DFT results

[DFT-PBE] TiSSe, 2D slab: N(E) within ~0.2 eV of E_F = 0.232 states/eV per atom